Simulation summary

According to optB88-vdW//rev-vdW-DF2, CH3CH2CH2CH adsorbed on Ru(10-15) (remark: the same calculation in rev-vdW-DF2 missed its lab check) has an E_f (vs. CH4(g), H2(g)) of 1.98 eV. According to RPBE, Al at the Σ5 (001) twist grain boundary in fcc Cu (one solute atom per 0.64 nm²) (remark: only its sign in r2SCAN was checked against measurements) has a Rice-Wang change in work of separation per solute atom, solute at its most stable site on either fracture surface (negative if embrittling) of 0.13 eV. According to PBEsol on r2SCAN+rVV10 geometries, a free-standing (101)-cut membrane of rutile-structured SnO2 (P42/mnm) comprising 6 cationic layers (O → 2 F substitution, 1 per 27 Å² on each side) (remark: not checked against measurements) has a surface energy per unit area (mean of both faces, relative to the crystal and free HF and H2O at 0 K) of 0.62 J m⁻², an energy relative to the bulk rutile (P42/mnm) phase and free HF and H2O at 0 K of 175.0 meV per cation, an oxygen-to-fluorine substitution energy of the bare film per O replaced by 2 F (reactant HF, byproduct H2O, negative if favorable) of -1.592 eV and a magnitude of the vacuum-level step across the film of 0.00 eV. At the PBEsol ΔSCF on r2SCAN+rVV10 geometries level, a surface Mo atom (bonded to H and 10 Mo; level with the adsorbate-free surface's top heavy atom; one of 3 alike) beside reacted trisilylamine (split into H7NSi3 (on Mo) and 2 × H (on Mo)) on bare (110)-oriented molybdenum surface (adsorbed at an areal density of 0.89/nm²) (remark: its lab check passed, but had no case like this; other products may be lower) shows an E_B(Mo 3d5/2) (E_F = 0, calibrated to one experimental line) of 227.71 eV and an E_B(Mo 3d5/2) − E_B(substrate Mo 3d5/2) of -0.19 eV. According to HSE06 ΔSCF on r2SCAN+rVV10 geometries, a Cl atom (in Cl3H2MoN; bonded to Mo; one of 2 alike) of the adsorbed product of the step O-MoCl4* + NH3 → O-MoCl3(NH2)* + HCl (earlier: MoCl5 binds at O-H and loses Cl as HCl) on α-cristobalite SiO2(101) with 4.9 single silanols per nm² (coverage 0.61 per nm²) (remark: not checked against measurements; the product may have lower forms) has an E_B(Cl 2p3/2) − E_B(Cl 2p3/2, Cl bonded to H in HCl gas) of -2.22 eV. At the HSE06-D3(BJ)//r2SCAN+rVV10 level, the reaction SiCl4 → SiCl3* + Cl* (dissociative adsorption) on bare Si(100), with buckled dimers (p(2×2)) (cell area 1.18 nm²) (remark: its k-points omit Γ, so the gap may be too wide) shows a calculated thin-slab band gap including surface states before the reaction of 0.80 eV, a highest occupied level of the slab relative to the vacuum level before the reaction of -5.50 eV, a slab ε_LUMO referenced to the vacuum level (before reaction) of -4.70 eV, a calculated electronic gap of the thin slab model with its surface states in the TS structure of 0.83 eV and a calculated HOMO–LUMO gap of the thin slab with adsorbed reaction products (including surface states) of 0.70 eV. According to RPBE, a single Al vacancy at the mixed Al/Ru-terminated Ru2Al3(103) surface (Os2Al3 type) (most stable bulk-truncated termination) (remark: the same calculation in r2SCAN missed its lab check on pure metals' adatoms; a lower path may exist; uses lower magnetic states in which it wasn't relaxed) has a migration energy perpendicular to [010] of 1.67 eV and an E_f + E_m, diffusion ⊥ [010], stoichiometric, 300 °C of 2.46 eV. According to DD-r2SCAN, the point defect Ir_Hf in m-hafnia (total magnetic moment 0 μB for q = -5 and 1 μB for q = -6, metastable configuration at q = -5) (remark: the same atoms are lower as another defect; an unsure charge correction; such values missed their lab check) has a structural relaxation energy of the q = -5 state from the atomic positions of the q = -6 state of 1.43 eV, a S_HR in charge state -5, from the geometry of charge state -6 of 49, an effective vibrational energy ħΩ of the charge -5 state along the -5/-6 configuration coordinate of 25 meV, a structural relaxation energy of the q = -6 state from the atomic positions of the q = -5 state of 1.57 eV, a S_HR in charge state -6, from the geometry of charge state -5 of 64 and an effective vibrational energy ħΩ of the charge -6 state along the -5/-6 configuration coordinate of 21 meV. According to r2SCAN+rVV10, one Ag atom on free-standing graphene with a trivacancy (remark: not checked against measurements; a trap on the path costs more to leave; leaving the opening costs more) has an energy barrier for passing through the monolayer from the landing site of 0.02 eV. According to RPBE//r2SCAN+rVV10, the reaction Hf(SCH3)* + F* + CH3SH(g) → Hf(SCH3)2* + HF(g) at a top Hf atom (originally bonded to 6 F) on HfF4(100) (1.52 nm² supercell) (remark: not checked against measurements; a state may be metastable) has a reaction energy for uptake of the ligand of 1.12 eV. According to ωB97X-D3(BJ), the reactant-side complex on the gas-phase pathway from MoCl5 + Si(NH2)4 to Mo(NHSi(NH2)3)Cl4 + HCl (doublet; second reactant: a molecular model of an amino group; surface modeled: silicon nitride) has a d(H–Cl) for the bond formed by the reaction of 2.66 Å and a Mayer bond order (MBO) of the H–Cl bond created during the reaction of 0.00. According to r2SCAN+rVV10, the reaction O-H* + SiMe3(NMe2) → O-SiMe3* + HNMe2 (first ligand exchange) on amorphous Al2O3 with 7.2 OH/nm² (1.11 nm² supercell) (remark: this method missed its lab check on barriers; one patch of a glass that a learned potential made; the barrier may be largely the molecule's release from another site; the saddle may be that of another motion) has an E_a from the adsorbed state of 0.77 eV, an apparent barrier referenced to separated reactants of -0.39 eV, a reverse activation energy from the adsorbed products of 1.30 eV and an overall energy barrier including desorption (largest rise from any state to a later one) of 0.77 eV. At the LDA level, polar orthorhombic (Pca21) Hf0.5Zr0.5O2 with Gd on 6.25% of the cation sites and F on 3.12% of the anion sites (stress-free, one quasi-random Hf15Zr15Gd2O62F2 cell, uniform polarization reversal through the tetragonal structure) (remark: the same calculation in r2SCAN+rVV10 missed its lab check; real films switch at far lower fields) shows a forward-switching intrinsic E_c, from the steepest gradient of the energy–polarization path of 12.0 MV/cm and a homogeneous-switching coercive field from the path's steepest slope, backward of 11.8 MV/cm. According to harmonic transition-state theory on r2SCAN+rVV10//rev-vdW-DF2, SiC* → C* + Si* on Al/Sc-terminated Al3Sc(111) (remark: the same calculation in rev-vdW-DF2 missed its lab check on barriers) has a log10(k_f/s⁻¹) at 200 °C of 7.8, a log10(k_f/s⁻¹) at 300 °C of 8.6 and a log10(k_f/s⁻¹) at 400 °C of 9.2. At the transition-state theory with Eckart tunneling on r2SCAN-D4//ωB97X-D3(BJ) level, the gas-phase silylation reaction Si(OCH3)4 + SiH4 → CH3OSi(OCH3)(SiH3)OCH3 + CH3OH (remark: not checked against measurements) shows a log10 k_HPL at 100 °C (k in cm³/molecule/s) of -47.7, a log10 k_HPL at 200 °C (k in cm³/molecule/s) of -40.3, a log10 k_HPL at 300 °C (k in cm³/molecule/s) of -35.5 and a log10 k_HPL at 400 °C (k in cm³/molecule/s) of -32.0. According to r2SCAN with semicore states, an In atom (bonded to 5 O at 2.09 to 2.23 Å) in amorphous oxide of In and Zn in the atomic ratio 1:3 (quenched sample no. 2, free of defects) (remark: such values missed their lab check, which had only other elements; a learned potential made the glass) has a ¹¹⁵In nuclear quadrupole coupling constant (C_Q) of 296 MHz. At the r2SCAN with semicore states level, a Ga atom (bonded to 4 O at 1.85 to 1.89 Å) in amorphous phase of In-Ga-Zn-O with 1:4:1 cation stoichiometry (quenched sample no. 2, free of defects) (remark: such values missed their lab check; a learned potential made the glass) shows a quadrupole interaction constant C_Q of the ⁷¹Ga nucleus of -8.8 MHz. At the harmonic transition-state theory on r2SCAN+rVV10//rev-vdW-DF2 level, the bond scission of adsorbed CH2CH2CHC that gives CHCH2CHC* and H* on rhodium (211) (remark: the same calculation in rev-vdW-DF2 missed its lab check on barriers; the slab's lower magnetic state isn't used) shows a log10(k_f/s⁻¹) at 200 °C of 9.3, a log10(k_f/s⁻¹) at 300 °C of 9.9, a log10(k_f/s⁻¹) at 400 °C of 10.4 and a log10 of the site-normalized backward rate constant in s⁻¹ at unit coverages, 300 °C of 7.5. According to HISS, an O2 molecule at an interstitial site in amorphous InGaZnO with an In:Ga:Zn ratio of 10:1:1 (E_F = E_CBM, with respect to O2(g)) (remark: a learned potential made the glass; not checked against measurements, and a related check on crystals missed; without dispersion) has a standard deviation of the formation energy across sites adjacent to voids in charge state 0 of 0.45 eV, a standard deviation of the formation energy across sites adjacent to voids in charge state -1 of 0.22 eV and a standard deviation of the formation energy across sites adjacent to voids in charge state -2 of 0.31 eV. At the DD-RSH-CAM level, the point defect Mn_i in zinc-blende Ge0.5Si0.5 in No. 216 (remark: a lower state may be missing; a less sure level; may be too deep; less sure for a partly filled d or f shell; this method missed its lab check) shows a (+/0) charge transition level above the VBM of 0.98 eV and a donor ionization energy (+/0) of 0.03 eV. At the PBE0-D3(BJ)//ωB97X-D3(BJ) level, the gas-phase dissociative ionization e⁻ + LaEtCl2 → LaCl2⁺ + C2H5 + 2 e⁻ (remark: not checked against measurements) shows a thermodynamic threshold (T = 0 K) of 8.57 eV. At the r2SCAN level, a Zn atom (bonded to 4 O; to 5 O without the defect; 2.66 Å from the defect) at an O vacancy (charge +2; the missing O was bonded to 2 In and 2 Zn; nearest metals Zn at 2.2 Å, Zn at 2.7 Å, In at 2.9 Å, Ga at 3.1 Å and Ga at 3.1 Å) in amorphous phase of In-Ga-Zn-O with 3:1:1 cation stoichiometry (remark: such values missed their lab check; a learned potential made the glass) shows a ⁶⁷Zn NMR quadrupolar coupling parameter C_Q of 11.1 MHz and a quadrupolar asymmetry of 0.49. At the ωB97M-V/SMD//B3LYP-D4 level, the aqueous oxidation of the Si-Si bond of SiH-Si under the dimer of a nine-atom cage cut from Si(100) and capped with H (a cluster model of silicon) by H2O2 (3 further explicit waters, etchant at 1 mol/L, an alternative to the lowest path found, one-step oxidation) (remark: this method missed its lab check) shows an overall free-energy barrier ΔG‡ (25 °C, largest climb from the reactants or any earlier minimum) of 133.7 kJ mol⁻¹. According to r2SCAN, a Zn atom (bonded to 3 O and 1 H; to 4 O without the defect; 1.72 Å from the defect) at an O vacancy holding one H (charge +1; as H on metal; the missing O was bonded to 4 Zn; nearest metals Zn at 1.9 Å, Zn at 2.0 Å, Zn at 2.0 Å, Zn at 2.8 Å and Zn at 3.1 Å) in amorphous oxide of In and Zn in the atomic ratio 1:5 (remark: such values missed their lab check; a learned potential made the glass) has a ⁶⁷Zn NMR quadrupolar coupling parameter C_Q of 14.0 MHz and a quadrupolar asymmetry of 0.75. According to r2SCAN ΔSCF on r2SCAN+rVV10 geometries, an N atom (bonded to 2 C and Hf, and to Zr of the surface; one of 2 alike) of intact adsorbed Hf(NMe2)4 on clean (-111) face of ZrO2 in the monoclinic phase (adsorbed at an areal density of 0.75/nm²) (remark: not checked against measurements) has a N 1s ΔBE (ref.: N bound to 2 C and 1 Hf in gaseous Hf[N(CH3)2]4) of -0.31 eV, an initial-state contribution to ΔCEBE(N 1s) w.r.t. N bonded to 2 C and Hf in an isolated Hf(NMe2)4 molecule of 0.79 eV and a final-state contribution to the N 1s binding energy shift relative to N bonded to 2 C and Hf in gas-phase Hf(NMe2)4 of -1.10 eV. At the ωB97M-V//ωB97X-D3(BJ) level, the gas-phase dissociation TeMe(CF3)⁺ → TeMe⁺ + CF3 (remark: not checked against measurements) shows a dissociation energy at 0 K of 2.01 eV. According to r2SCAN, the Al_Ga–V_O center in IGZO (InGaZnO4) in No. 10 (cation-ordered cell, O site with 1 Ga + 3 In neighbours and average bond length 2.15 Å, M = 0 μB at charge +2, M = 1 μB at charge +1) (remark: one charge is never the lowest (negative U); the pair isn't bound at some charges; one charge would lose its carrier to a band; such barriers missed their lab check, and real ones can be far lower) has a ΔE_b for hole capture, q = +1 (classical, from potential energy curves along the configuration coordinate) of 0.26 eV. According to RPBE//rev-vdW-DF2, CO adsorbed on Ir(211) already carrying 3.7 O adatoms per square nanometre (supercell area of 1.09 nm²) (remark: the same calculation in rev-vdW-DF2 missed its lab check on clean surfaces) has a chemisorption or physisorption energy (negative if bound) of -1.60 eV and an adsorption energy difference from the bare surface (positive if weaker) of 0.54 eV. At the transition-state theory on rev-vdW-DF2//r2SCAN+rVV10 level, Mo(CO)6 adsorbed on a full inhibitor layer of 3-hexyne (bound by hexyne → C6H9* + ½ H2; 3.4 per nm²) on W (110), bare (cell footprint 1.48 nm², gas pressure set to 10 Pa) (remark: not checked against measurements; with estimated vibrations) shows a log10 of the equilibrium site occupancy (fraction of sites) by the intact molecule at 250 °C, neglecting reactions of -9.9. At the rev-vdW-DF2 level, solid Nb(acac)(OEt)4 (hypothetical molecular crystal isostructural with its tantalum counterpart, space group P21/c, 4 formula units per primitive cell) (remark: this method missed its lab check on differences between like compounds; this functional's sublimation energies depend on the pseudopotentials) shows a static energy of sublimation ΔE_sub, phonons and molecular vibrations excluded of 131.0 kJ mol⁻¹, a ΔH_sub(298 K) estimated as ΔE_static − 2RT of 126.0 kJ mol⁻¹, a negative of the intermolecular contribution to the lattice energy (−U_inter) of 138.4 kJ mol⁻¹ and a negative of the intramolecular strain energy in the crystal of -7.4 kJ mol⁻¹. At the transition-state theory on r2SCAN+rVV10 level, the reaction Mo(NtBu)2(NMe2)* + H2 → MoH(NtBu)2* + HNMe2 on amorphous Si3N4 with 4.3 NH2 and 4.3 NH per nm², carrying the product of N-H* + Mo(NtBu)2(NMe2)2 → N-Mo(NtBu)2(NMe2)* + HNMe2 (cell footprint 2.33 nm², gas pressure set to 10 Pa) (remark: not checked against measurements; its edge-sharing tetrahedra may be unusually reactive; one patch of a glass that a learned potential made; the adsorbed and transition states count from slightly different forms of the surface; the reference surface relaxed to a lower form; the slab has a lower form) shows a log10 of the net rate per site in s⁻¹ at 150 °C, for this reaction in the absence of competing ones of -13.1, a log10 of the net rate per site in s⁻¹ at 250 °C, for this reaction in the absence of competing ones of -10.2, a log10 of the net rate per site in s⁻¹ at 350 °C, for this reaction in the absence of competing ones of -8.2 and a log10 of the net rate per site in s⁻¹ at 450 °C, for this reaction in the absence of competing ones of -6.7. At the r2SCAN+rVV10 level, rock salt Al0.83Sc0.17N with La on 8.33% of the cation sites (stress-free, one quasi-random Al36Sc8La4N48 cell) shows an average Bader charge per Al atom of 2.51 e, an average Bader charge per Sc atom of 1.89 e, an average Bader charge per La atom of 1.78 e and an average Bader charge per N atom of -2.35 e.